Calculated properties

Formula; Theory; Result
cleavage of hydrogen from surface-bound AlH3Cl, with AlH2Cl and H both staying adsorbed, on Al3Ta(110) terminated by aluminum; rev-vdW-DF2; "Al-H distance in the transition state (breaking bond) 3.11 Å; magnitude of the transition state's imaginary frequency (rigid slab) 255 cm-1; net Bader charge on the adsorbate in the transition state -1.64 e; zero-point correction to the forward barrier -0.02 eV"
formation of Al(N(CH3)2)* and H* from AlH(N(CH3)2)* on the IrAl(110) surface terminated by Al and Ir atoms; rev-vdW-DF2; "Al-H distance in the transition state (breaking bond) 2.94 Å; magnitude of the transition state's imaginary frequency (rigid slab) 371 cm-1; net Bader charge on the adsorbate in the transition state 1.11 e; zero-point correction to the forward barrier -0.06 eV"
the reaction Ti(N(CH3)2)2Cl* + AlH3Cl* → TiH(N(CH3)2)2Cl* + AlH2Cl* on Al-terminated γ-TiAl(110); rev-vdW-DF2; "Al-H distance in the transition state (breaking bond) 2.44 Å; Ti-H distance in the transition state (forming bond) 2.49 Å; magnitude of the transition state's imaginary frequency (rigid slab) 481 cm-1; net Bader charge on the adsorbate in the transition state -2.45 e; zero-point correction to the forward barrier -0.04 eV"